DFT results

| compound | symmetry | system | method | theoretical direct–fundamental bandgap difference ΔEg with spin-orbit coupling (SOC) [eV] |
|---|---|---|---|---|
| trigonal KSiBO4 | P31c, trigonal | gap: HSE06, wavelength: 193, thickness: 500 | HSE06 (with PBE's spin-orbit coupling added) | 0.00 |